rhombohedral Ge5C3 (space group No. 160) by HSE => mean atomic volume 15.4 Å3/atom
cubic Rb4ClBr3 (space group No. 221) by GGA-PBEsol => mean atomic volume 38.9 Å3/atom